Simulation summary

[DFT (PBEsol)] monoclinic Ni₂Pt₂CoMn (001) surface (space group P2/m, no. 10), 12.7 Å film: D(E) averaged from about 0.2 eV below to about 0.2 eV above EF = 1.090 states/eV per atom, spin polarisation of the electronic states near the Fermi level = -8.25 %, largest local magnetic moment (spin contribution) = 3.300 Bohr magnetons
[rVV10] monoclinic Al₃B₅N₅P₃ (space group Cm, no. 8): calculated largest Eg near the Fermi energy = 1.006 eV, calculated HOMO-LUMO gap = 1.006 eV
[HSE06 hybrid DFT] LaZn5Ga7 (space group C2), neutral Zn vacancy (next to 7 Ga and 3 Zn), 26-atom cell: D(E) averaged from about 0.4 eV below to about 0.4 eV above EF = 0.291 states/eV per atom
[HSE06 hybrid DFT] Ni5Cu (space group P4/mmm), (110) surface, 3.5 Å film: work function φ = 4.61 eV
[DFT (PBEsol)] AlMn₂B₂ MAB phase (space group Cmmm, no. 65), P_{B} center, 1 in 10: D(E) averaged from about 0.4 eV below to about 0.4 eV above EF = 0.633 states/eV per atom, spin polarisation of the electronic states near the Fermi level = 20.66 %, total spin moment per cell = 5.262 Bohr magnetons, largest local magnetic moment (spin contribution) = 0.645 Bohr magnetons
[r2SCAN meta-GGA] tetragonal AlCu₇Y₂ (space group P4̄m2, no. 115), Fe_{Cu} center (site 2 of 5), 1 in 28: a-axis length = 3.808 Å, cell parameter along the c axis = 10.99 Å, average distance from the impurity site to the 8 nearest atoms = 2.554 Å, change in cell volume per atom = 0.114 %
[r2SCAN+rVV10] tetragonal Zn₃Ca₂Sr (101) surface (space group P4/mmm, no. 123), 10.5 Å film: specific surface energy = 0.90 J/m²
[SevenNet-l3i5 (machine-learned potential)] orthorhombic Sn₂OFBr (110) surface (space group Cmme, no. 67), 10.3 Å film: specific surface energy = 0.11 J/m²
[HSE06 hybrid DFT] CaLaCo4 (space group F-43m), neutral La-on-Ca antisite, 24-atom cell, from the pure elements (remark: doubtful: it includes the strain energy of another functional's geometry): defect formation enthalpy ΔHf = -1.43 eV
[HSE06 hybrid DFT] WNb, (010)-oriented slab, about 11 Å thick ({100} on the underlying cubic axes), with Re for the outermost W: work function φ = 3.85 eV
[HSEsol] trigonal Fe₂RuCa₃O₉ (space group P3̄m1, no. 164): D(E) averaged from about 0.4 eV below to about 0.4 eV above EF = 0.093 states/eV per atom, spin polarisation of the electronic states near the Fermi level = 36.41 %, largest local magnetic moment (spin contribution) = 3.803 Bohr magnetons
[DFT (PBEsol)] orthorhombic GaIn₄P₄As (100) surface (space group Imm2, no. 44), 8.2 Å film: ionization potential = 5.08 eV